{"formula": "BP (space group F-43m) doped with Be to 2.7×10²¹ cm⁻³ (6.25% substitution of B)", "case": "periodic neutral impurities, r2SCAN lattice of the undoped host, spin-orbit coupling neglected", "xc": "TASK on r2SCAN geometries", "remark": "not checked against measurements", "E_F depth below E_V (undoped host in the RBA, same hole density p) [eV]": 0.623, "electronic density of states at E_F from the undoped band structure, held rigid with the same number of valence band holes [per eV per cm³]": 7e+21}
{"formula": "F-43m InSb containing 9.0×10²⁰ cm⁻³ of Cd_In defects (6.25% of In sites)", "case": "periodically repeated neutral impurity, at the pure host's r2SCAN+rVV10 lattice constants, SOC not included", "xc": "LAK on r2SCAN geometries", "remark": "not checked against measurements", "depth of the Fermi level below the VBM [eV]": 0.288, "ε_c − ε_F [eV]": 0.643}
{"formula": "2H-MoTe2:V (P63/mmc, [V] = 4.1×10²⁰ cm⁻³, 3.12% of Mo sites)", "case": "periodically doped bulk layered solid, neutral dopants, cell held at the pristine r2SCAN+rVV10 size and shape, no spin-orbit interaction", "xc": "TASK on r2SCAN+rVV10 geometries", "remark": "not checked against measurements; the sampled k-points may miss some valleys", "E_V − E_F (undoped host with the same number of holes in jellium) [eV]": 0.114}
{"formula": "γ-InSe:Cd (R3m) with 3.12% of In replaced by Cd (5.3 × 10^20 cm^-3)", "case": "bulk layered crystal, periodic neutral dopants, site beside 3 Se and 1 In (lower half of its layer, along z), undoped r2SCAN+rVV10 lattice, site symmetry 3m, no SOC", "xc": "LAK on r2SCAN+rVV10 geometries", "remark": "not checked against measurements; another form is close in energy, and other methods may prefer it", "E_F depth below E_V (undoped host in the RBA, same hole density p) [eV]": 0.310, "electronic density of states at E_F from the undoped band structure, held rigid with the same number of valence band holes [per eV per cm³]": 2.9e+21}
{"formula": "γ-InSe:As (R3m) with 3.12% of Se replaced by As (5.3 × 10^20 cm^-3)", "case": "3D bulk layered phase, charge-neutral ordered dopants, site bonded to 3 In, lower half of its layer along z, undoped r2SCAN+rVV10 cell, 3m dopant site, no spin-orbit", "xc": "TASK on r2SCAN+rVV10 geometries", "remark": "not checked against measurements; another form is close in energy, and other methods may prefer it", "depth of the Fermi level below the VBM [eV]": 0.278, "ε_c − ε_F [eV]": 1.668}
{"formula": "GaAs (space group F-43m) doped with Hg to 1.4×10²¹ cm⁻³ (6.25% substitution of Ga)", "case": "periodic neutral impurities, r2SCAN lattice of the undoped host, spin-orbit coupling neglected", "xc": "LAK on r2SCAN geometries", "remark": "not checked against measurements", "E_F depth below E_V (undoped host in the RBA, same hole density p) [eV]": 0.342, "electronic density of states at E_F from the undoped band structure, held rigid with the same number of valence band holes [per eV per cm³]": 6.5e+21}
{"formula": "F-43m ZnTe containing 2.8×10²⁰ cm⁻³ of As_Te defects (1.56% of Te sites)", "case": "periodically repeated neutral impurity, at the pure host's r2SCAN+rVV10 lattice constants, SOC not included", "xc": "LAK on r2SCAN geometries", "remark": "not checked against measurements", "E_V − E_F (undoped host with the same number of holes in jellium) [eV]": 0.102}
{"formula": "InAlP2:Mg (P-4m2, [Mg] = 3.4×10²⁰ cm⁻³, 3.12% of In sites)", "case": "ordered-alloy model without spin-orbit coupling, periodic arrangement of neutral dopant atoms, undoped bulk r2SCAN cell dimensions", "xc": "LAK on r2SCAN geometries", "remark": "not checked against measurements", "depth of the Fermi level below the VBM [eV]": 0.131, "ε_c − ε_F [eV]": 2.453}
{"formula": "AlP (F-43m) with Zn on 3.12% of the Al sites (7.6×10²⁰ cm⁻³)", "case": "periodic array of neutral dopants, at the undoped r2SCAN lattice, no spin-orbit coupling", "xc": "LAK on r2SCAN geometries", "remark": "not checked against measurements", "E_F depth below E_V (undoped host in the RBA, same hole density p) [eV]": 0.129, "electronic density of states at E_F from the undoped band structure, held rigid with the same number of valence band holes [per eV per cm³]": 8.6e+21}
{"formula": "AlSb (space group F-43m) doped with Zn to 1.1×10²¹ cm⁻³ (6.25% substitution of Al)", "case": "periodically repeated neutral impurity, at the pure host's r2SCAN+rVV10 lattice constants, SOC not included", "xc": "LAK on r2SCAN geometries", "remark": "not checked against measurements", "E_F depth below E_V (undoped host in the RBA, same hole density p) [eV]": 0.281, "electronic density of states at E_F from the undoped band structure, held rigid with the same number of valence band holes [per eV per cm³]": 6.1e+21}
{"formula": "InAlP2:Cd (P-4m2, [Cd] = 6.8×10²⁰ cm⁻³, 6.25% of In sites)", "case": "ordered-alloy model without spin-orbit coupling, periodic arrangement of neutral dopant atoms, undoped bulk r2SCAN cell dimensions", "xc": "HSE06 on r2SCAN geometries", "remark": "not checked against measurements", "E_V − E_F (undoped host with the same number of holes in jellium) [eV]": 0.233}
{"formula": "γ-InSe:Cd (R3m) with 2% of In replaced by Cd (3.4 × 10^20 cm^-3)", "case": "bulk van der Waals crystal, ordered neutral dopants on the site next to 3 Se and 1 In in the layer's upper half along z, lattice fixed at undoped-host r2SCAN+rVV10 values, 3m site, without spin-orbit coupling", "xc": "LAK on r2SCAN+rVV10 geometries", "remark": "not checked against measurements; another form is close in energy, and other methods may prefer it", "E_V − E_F (undoped host with the same number of holes in jellium) [eV]": 0.237}
{"formula": "2H-WSe2:Zr (P63/mmc, [Zr] = 6.7×10²⁰ cm⁻³, 4.17% of W sites)", "case": "periodically doped bulk layered solid, neutral dopants, cell held at the pristine r2SCAN+rVV10 size and shape, no spin-orbit interaction", "xc": "r2SCAN on r2SCAN+rVV10 geometries", "remark": "not checked against measurements; the sampled k-points may miss some valleys", "E_V − E_F (undoped host with the same number of holes in jellium) [eV]": 0.391}
{"formula": "ZnTe (space group F-43m) doped with Sb to 1.1×10²¹ cm⁻³ (6.25% substitution of Te)", "case": "periodically repeated neutral impurity, at the pure host's r2SCAN+rVV10 lattice constants, SOC not included", "xc": "LAK on r2SCAN geometries", "remark": "not checked against measurements", "E_F depth below E_V (undoped host in the RBA, same hole density p) [eV]": 0.252, "electronic density of states at E_F from the undoped band structure, held rigid with the same number of valence band holes [per eV per cm³]": 7e+21}
{"formula": "F-43m ZnSe containing 6.9×10²⁰ cm⁻³ of Na_Zn defects (3.12% of Zn sites)", "case": "periodic neutral impurities, r2SCAN lattice of the undoped host, spin-orbit coupling neglected", "xc": "LAK on r2SCAN geometries", "remark": "not checked against measurements", "depth of the Fermi level below the VBM [eV]": 0.122, "ε_c − ε_F [eV]": 2.468}
{"formula": "GaAlAs2:Be (P-4m2, [Be] = 6.8×10²⁰ cm⁻³, 6.25% of Ga sites)", "case": "ordered-alloy model without spin-orbit coupling, periodic arrangement of neutral dopant atoms, undoped bulk r2SCAN cell dimensions", "xc": "TASK on r2SCAN geometries", "remark": "not checked against measurements", "E_F depth below E_V (undoped host in the RBA, same hole density p) [eV]": 0.192, "electronic density of states at E_F from the undoped band structure, held rigid with the same number of valence band holes [per eV per cm³]": 5.7e+21}
{"formula": "F-43m CdTe containing 9.0×10²⁰ cm⁻³ of As_Te defects (6.25% of Te sites)", "case": "periodically repeated neutral impurity, at the pure host's r2SCAN+rVV10 lattice constants, SOC not included", "xc": "HSE06 on r2SCAN geometries", "remark": "not checked against measurements", "E_V − E_F (undoped host with the same number of holes in jellium) [eV]": 0.209}
{"formula": "GaSb (space group F-43m) doped with Cd to 1.1×10²¹ cm⁻³ (6.25% substitution of Ga)", "case": "periodically repeated neutral impurity, at the pure host's r2SCAN+rVV10 lattice constants, SOC not included", "xc": "TASK on r2SCAN geometries", "remark": "not checked against measurements", "E_F depth below E_V (undoped host in the RBA, same hole density p) [eV]": 0.415, "electronic density of states at E_F from the undoped band structure, held rigid with the same number of valence band holes [per eV per cm³]": 4.5e+21}
{"formula": "ZnSe (F-43m) with N on 1.56% of the Se sites (3.4×10²⁰ cm⁻³)", "case": "periodic array of neutral dopants, at the undoped r2SCAN lattice, no spin-orbit coupling", "xc": "TASK on r2SCAN geometries", "remark": "not checked against measurements", "E_V − E_F (undoped host with the same number of holes in jellium) [eV]": 0.092}
{"formula": "InAlP2:Mg (P-4m2, [Mg] = 6.8×10²⁰ cm⁻³, 6.25% of In sites)", "case": "ordered-alloy model without spin-orbit coupling, periodic arrangement of neutral dopant atoms, undoped bulk r2SCAN cell dimensions", "xc": "LAK on r2SCAN geometries", "remark": "not checked against measurements", "depth of the Fermi level below the VBM [eV]": 0.187, "ε_c − ε_F [eV]": 2.526}
{"formula": "BAs (space group F-43m) doped with Cd to 1.1×10²¹ cm⁻³ (3.12% substitution of B)", "case": "periodic neutral impurities, r2SCAN lattice of the undoped host, spin-orbit coupling neglected", "xc": "DFT (r2SCAN)", "remark": "not checked against measurements", "E_V − E_F (undoped host with the same number of holes in jellium) [eV]": 0.390}
{"formula": "F-43m GaAs containing 6.9×10²⁰ cm⁻³ of Mn_Ga defects (3.12% of Ga sites)", "case": "periodic dopant array, charge state q = 0, cell fixed to the undoped r2SCAN lattice, local symmetry -43m, no SOC", "xc": "LAK on r2SCAN geometries", "remark": "not checked against measurements", "E_V − E_F (undoped host with the same number of holes in jellium) [eV]": 0.221}
{"formula": "GaP (space group F-43m) doped with C to 1.5×10²¹ cm⁻³ (6.25% substitution of P)", "case": "periodic neutral impurities, r2SCAN lattice of the undoped host, spin-orbit coupling neglected", "xc": "LAK on r2SCAN geometries", "remark": "not checked against measurements", "E_V − E_F (undoped host with the same number of holes in jellium) [eV]": 0.321}
{"formula": "AlAs (space group F-43m) doped with Zn to 1.4×10²¹ cm⁻³ (6.25% substitution of Al)", "case": "periodic neutral impurities, r2SCAN lattice of the undoped host, spin-orbit coupling neglected", "xc": "DFT (r2SCAN)", "remark": "not checked against measurements", "E_F depth below E_V (undoped host in the RBA, same hole density p) [eV]": 0.228, "electronic density of states at E_F from the undoped band structure, held rigid with the same number of valence band holes [per eV per cm³]": 9e+21}
{"formula": "F-43m AlSb containing 2.7×10²⁰ cm⁻³ of C_Sb defects (1.56% of Sb sites)", "case": "periodically repeated neutral impurity, at the pure host's r2SCAN+rVV10 lattice constants, SOC not included", "xc": "DFT (r2SCAN)", "remark": "not checked against measurements", "E_F depth below E_V (undoped host in the RBA, same hole density p) [eV]": 0.110, "electronic density of states at E_F from the undoped band structure, held rigid with the same number of valence band holes [per eV per cm³]": 3.7e+21}
{"formula": "γ-InSe (R3m) doped with As on 6.25% of the Se sites (1.1×10²¹ cm⁻³)", "case": "3D bulk layered phase, charge-neutral ordered dopants, site bonded to 3 In, lower half of its layer along z, undoped r2SCAN+rVV10 cell, 3m dopant site, no spin-orbit", "xc": "LAK on r2SCAN+rVV10 geometries", "remark": "not checked against measurements; another form is close in energy, and other methods may prefer it", "depth of the Fermi level below the VBM [eV]": 0.320, "ε_c − ε_F [eV]": 1.314}
{"formula": "GaAlAs2 (P-4m2) with Mg on 6.25% of the Al sites (6.8×10²⁰ cm⁻³)", "case": "ordered alloy, periodic array of neutral dopants, at the undoped r2SCAN lattice, no spin-orbit coupling", "xc": "HSE06 on r2SCAN geometries", "remark": "not checked against measurements", "E_F depth below E_V (undoped host in the RBA, same hole density p) [eV]": 0.188, "electronic density of states at E_F from the undoped band structure, held rigid with the same number of valence band holes [per eV per cm³]": 5.7e+21}
{"formula": "F-43m InSb containing 2.3×10²⁰ cm⁻³ of Mg_In defects (1.56% of In sites)", "case": "periodically repeated neutral impurity, at the pure host's r2SCAN+rVV10 lattice constants, SOC not included", "xc": "TASK on r2SCAN geometries", "remark": "not checked against measurements", "E_V − E_F (undoped host with the same number of holes in jellium) [eV]": 0.134}
{"formula": "SiGe (space group F-43m) doped with Be to 1.5×10²¹ cm⁻³ (6.25% substitution of Ge)", "case": "ordered-alloy model without spin-orbit coupling, periodic arrangement of neutral dopant atoms, undoped bulk r2SCAN cell dimensions", "xc": "HSE06 on r2SCAN geometries", "remark": "not checked against measurements", "E_F depth below E_V (undoped host in the RBA, same hole density p) [eV]": 0.672, "electronic density of states at E_F from the undoped band structure, held rigid with the same number of valence band holes [per eV per cm³]": 7.6e+21}